DFT results

Calculations on orthorhombic La1 Pd4 Sc1 (space group Cmcm, no. 63) with r2SCAN yield a 5d-projected electron count per La site in the occupied bands of 2.1, a centre of gravity of the occupied La 5d states with respect to the Fermi energy of -2.44 eV, a 4f-projected electron count per La site in the occupied bands of 0.2, a centre of gravity of the occupied La 4f states with respect to the Fermi energy of -2.61 eV, a 3d-projected electron count per Sc site in the occupied bands of 1.6 and a centre of gravity of the occupied Sc 3d states with respect to the Fermi energy of -2.86 eV.
Calculations on MnPd3Au2 (space group Cmmm) with r2SCAN yield a 3d-projected electron count per Mn site in the occupied bands of 5.4, a centre of gravity of the occupied Mn 3d states with respect to the Fermi energy of -3.13 eV, a 4d-projected electron count per Pd site in the occupied bands of 9.4, a centre of gravity of the occupied Pd 4d states with respect to the Fermi energy of -2.41 eV, a 5d-projected electron count per Au site in the occupied bands of 9.7 and a centre of gravity of the occupied Au 5d states with respect to the Fermi energy of -4.31 eV.
Calculations on monoclinic Ag3 Sr2 Zn2 (space group C2/m, no. 12) with r2SCAN yield an elastic stiffness constant C44 of 28.9 GPa, an elastic stiffness constant C55 of 15.6 GPa, an elastic stiffness constant C66 of 19.2 GPa, an elastic stiffness constant C15 of -1.9 GPa, an elastic stiffness constant C25 of 4.1 GPa and an elastic stiffness constant C35 of 3.7 GPa.
With r²SCAN+rVV10, we obtain for monoclinic Ce2 Mg1 Rb3 Se6 (space group C2/m, no. 12) a magnetic moment of 0.00 μB per atom.